First-principles data

- LaNbO4(22-1)/rhombohedral InSe(0001): r²SCAN+rVV10 work of separation 0.422 J/m², closest atomic contact across the interface 2.28 Å, interface dipole -0.196 eV
- KZnF3(100)/FeSe2(101): r²SCAN+rVV10 work of separation 0.695 J/m², closest atomic contact across the interface 2.55 Å, interface dipole 0.822 eV
- TiN(001)/Nb-terminated Nb2AlC(0001) interface: r²SCAN+rVV10 work of separation 2.99 J/m², adhesion work (no more than twice the surface energy of the metal) 2.99 J/m², Young's contact angle 47.4 °, interface spacing 2.20 Å
- Fm-3m VH2(110) on Pnma Sr3GeO(100): r²SCAN+rVV10 (remark: this method failed a lab check: work of separation) work of separation 1.33 J/m²